Simulation summary

AsCdGaS in Pca2$_1$, No. 29, element: S / the Bethe-Salpeter equation for an X-ray absorption spectrum (on r2SCAN's bands) / cross-section at the first peak of the S K edge by the Bethe-Salpeter equation: 0.26 Mb
LiMoS$_2$ in P$\bar{1}$, No. 2, element: S, site: S4 / the Bethe-Salpeter equation for an X-ray absorption spectrum (on r2SCAN's bands) (remark: at one of S's 4 sites) / cross-section at the first peak of the S K edge by the Bethe-Salpeter equation: 0.24 Mb
HfP$_2$S$_6$ in Fdd2, No. 43 / the Bethe-Salpeter equation for an X-ray absorption spectrum (on r2SCAN's bands) / cross-section at the first peak of the S K edge by the Bethe-Salpeter equation: 0.35 Mb
K5AgO2S in P4/mmm / the Bethe-Salpeter equation for an X-ray absorption spectrum (on r2SCAN's bands) / cross-section at the first peak of the S K edge by the Bethe-Salpeter equation: 0.31 Mb